Formula & Symmetry & System & Theory & Remark & Result & expt. \\
\hline
Sr$_{2}$Ir$_{3}$AgGa$_{4}$ & C222 & aluminum incorporated on the gallium sublattice (site 3 of 3), on 1 of 12 sublattice sites & DFT (PBEsol) & - & substitution energy E$_{sub}$ -0.12 eV & - \\
La$_{3}$In$_{2}$ & Immm & - & PET-OMat-S (machine-learned potential) & - & bulk modulus B 38 GPa & - \\
KNaLaNbO$_{5}$ & P4/nmm & germanium incorporated on the niobium sublattice, on 1 of 4 sublattice sites & r2SCAN meta-GGA & - & total magnetic moment per cell 1 Bohr magnetons; highest spin moment of any atom 0.223 Bohr magnetons & - \\
Ga$_{6}$Al$_{2}$N$_{5}$P$_{3}$ & Cm & tin incorporated on the phosphorus sublattice (site 3 of 3), on 1 of 6 sublattice sites & HISS & doubtful: the k-mesh, or the interpolation on it, may be too coarse & N(E) within ~0.4 eV of E$_{F}$ 0.026 states/eV per atom & - \\
Sc4CoSb & C2/c & neutral Sc vacancy (12-fold site), 24-atom cell, from the pure elements & PET-OMAD-S (machine-learned potential) & - & defect formation enthalpy ΔH$_{f}$ 1.92 eV & - \\
Mn2Ge & I4/mmm & Fe substituting for Mn (12-fold site), 5% Fe & DFT (PBEsol) & - & N(E) within ~0.4 eV of E$_{F}$ 0.944 states/eV per atom; degree of spin polarisation around E$_{F}$ 16.56 %; total magnetic moment per cell 39.88 Bohr magnetons; highest spin moment of any atom 2.495 Bohr magnetons & - \\
ordered Cd$_{0.5}$Hg$_{0.5}$Se & Cm & - & HSE06 hybrid DFT & - & average volume per atom 29.2 Å^3/atom & - \\
CaRuPtSi2 & I-4m2 & - & optB88-vdW & - & N(E) within ~0.4 eV of E$_{F}$ 0.342 states/eV per atom & - \\
orthorhombic perovskite calcium iridate(001) surface & - & 10.5 Å thick film & r2SCAN meta-GGA & - & vacuum work function 4.64 eV & - \\
Hf$_{2}$MnRh(110) surface & Fm$\bar{3}$m & 11.2 Å thick film & DFT (PBEsol) & - & surface formation energy 2.32 J m⁻² & - \\
BiSb$_{3}$S$_{6}$ & P2$_{1}$/m & arsenic incorporated on the antimony sublattice (site 1 of 3), 8.33% As substitution & HSE06 hybrid DFT & - & calculated largest spacing between adjacent energy levels near the Fermi level 1.539 eV; calculated energy of the lowest unoccupied state relative to the highest occupied state 1.539 eV & - \\
TiSbTe(100) surface & Immm & 11.1 Å thick film & r2SCAN meta-GGA & - & N(E) within ~0.2 eV of E$_{F}$ 0.455 states/eV per atom & - \\
WAl4 & P1 & - & HSE06 hybrid DFT & - & N(E) within ~0.4 eV of E$_{F}$ 0.251 states/eV per atom & - \\
Zr$_{2}$TiSi$_{2}$(100) surface & P4/mbm & 6.8 Å thick film & HISS & - & calculated band-gap energy 0.00 eV & - \\
CaMgZn2Al & I-4m2 & (100) surface, 12.6 Å film & HSE06 hybrid DFT & - & vacuum work function 3.58 eV & - \\
ThSi2-type yttrium disilicide(110) surface & - & 13.8 Å thick film & r2SCAN meta-GGA & - & N(E) within ~0.2 eV of E$_{F}$ 0.432 states/eV per atom & - \\
CaRh2O6 & P-31m & neutral Rh interstitial, 27-atom cell & r2SCAN meta-GGA & - & N(E) within ~0.4 eV of E$_{F}$ 0.372 states/eV per atom; degree of spin polarisation around E$_{F}$ -48.95 %; total magnetic moment per cell 8.998 Bohr magnetons; highest spin moment of any atom 0.850 Bohr magnetons & - \\
Ti$_{4}$InGeC$_{2}$(11$\bar{2}$0) surface & P$\bar{6}$m2 & 6.2 Å thick film & HISS & - & N(E) within ~0.2 eV of E$_{F}$ 0.353 states/eV per atom & - \\
ScPt$_{2}$Zn & I$\bar{4}$m2 & neutral platinum antisite on the scandium site, 36-site supercell, all Δμ = 0 relative to the elemental phases & r2SCAN meta-GGA & - & defect formation enthalpy ΔH$_{f}$ 3.09 eV & - \\
Sr$_{2}$Zn$_{6}$In & P$\bar{3}$m1 & - & SevenNet-l3i5 (machine-learned potential) & - & VRH shear modulus G 10.23 GPa; Hill-averaged Young's modulus 28.28 GPa; second-order elastic constant C$_{11}$ 47.56 GPa; second-order elastic constant C$_{12}$ 33.83 GPa; second-order elastic constant C$_{13}$ 34.53 GPa; second-order elastic constant C$_{33}$ 62.37 GPa & - \\
ZnInGa(001) surface & C2/m & 6.0 Å thick film & rev-vdW-DF2 & doubtful & N(E) within ~0.2 eV of E$_{F}$ 0.388 states/eV per atom & - \\
A15 Mo$_{3}$Pt & - & lithium incorporated on the platinum sublattice, on 1 of 8 sublattice sites & HSE06 hybrid DFT & - & N(E) within ~0.4 eV of E$_{F}$ 0.751 states/eV per atom & - \\
ordered Zr$_{0.5}$Ti$_{0.5}$O$_{2}$ & I4$_{1}$md & - & BLYP & doubtful: it includes the strain energy of another functional's geometry & formation energy per atom -3.34 eV per atom & Zr0.5Ti0.5O2 (Pbcn): formation enthalpy = -3.4964 eV/atom (298 K) \\
Mg$_{3}$Y$_{2}$Co$_{2}$ & Cmmm & - & HSE06 hybrid DFT & - & calculated band-gap energy 0.00 eV & - \\